First-principles data

At the r2SCAN meta-GGA level, HfMoZr4N6 [Pm] (+2.4% uniaxial strain along [001], other dimensions held) shows a mean nearest-neighbor separation of 2.248 Å, a shortest Zr–neighbor distance in the first coordination shell of 2.249 Å and a longest Zr bond length in the first coordination shell of 2.387 Å. According to HSE06 hybrid DFT, rhombohedral lanthanum gallium oxide [R-3c] (+1.8% shear strain between [0001] and [1-100]) has a mean nearest-neighbor separation of 2.059 Å, a shortest O–neighbor distance in the first coordination shell of 1.968 Å and a longest O bond length in the first coordination shell of 1.988 Å.